Calculated properties

With HSE06 on r2SCAN geometries, we obtain for an O atom (bonded to 1 In and 2 Ga; 2.91 Å from the defect) at interstitial H (charge +1; as a hydroxyl; nearest metals Ga at 2.5 Å, Zn at 2.5 Å, Ga at 2.7 Å, Ga at 3.4 Å and In at 3.4 Å) in non-crystalline InGaZnO$_{4}$ formed by cooling at 270 kelvin per picosecond (remark: such values missed their lab check; a learned potential made the glass) a quadrupole coupling C_Q of ¹⁷O of 6.20 MHz.